When the (001) surface of Mg8PdAu2 [Immm] (6.2 Å film) is calculated with r2SCAN, the mean distance to the closest neighbouring atom is 2.746 Å, the height difference between the highest and lowest nuclei in the film is 4.291 Å and the minimum nearest-neighbour distance is 2.650 Å.
We ran r2SCAN on the (110) surface of Zr2TaFe [P4mm] (10.9 Å film) and found that its mean distance to the closest neighbouring atom is 2.688 Å, its height difference between the highest and lowest nuclei in the film is 8.888 Å and its minimum nearest-neighbour distance is 2.446 Å.
We ran r2SCAN on the (100) face of MgAgCu [P4/nmm, No. 129] (7.6 Å film) and found that its mean distance to the closest neighbouring atom is 2.639 Å, its height difference between the highest and lowest nuclei in the film is 6.451 Å and its minimum nearest-neighbour distance is 2.439 Å.
We ran r2SCAN on the (11-20) face of RuPt [R-3m, No. 166] (6.8 Å film) and found that its mean distance to the closest neighbouring atom is 2.603 Å, its height difference between the highest and lowest nuclei in the film is 5.368 Å and its minimum nearest-neighbour distance is 2.531 Å.